Simulation summary

the first transition state in the aqueous cleavage of the Ga-N bond of Ga(OH)F(H2O)-NHGa(OH)2(H2O) (a cluster model of GaN) by HF with H3O⁺, 3 further explicit waters, etchant at 1 mol/L, its parts already together, a path on which the metal first binds the new group; at this point: Ga-F forms; ωB97M-V/SMD//B3LYP-D4; Ga-N Wiberg bond order (bond to the leaving group) 0.54; intrinsic atomic orbital partial charge on the central gallium atom 1.37 e; IAO charge on the leaving N -0.94 e; Wiberg index for the partially formed Ga-F bond 0.09